We ran SCAN on β-tetrathiafulvalene (C6H4S4) (at p = 3 GPa) (remark: doubtful) and found that its electron band mass is 2.07 m0.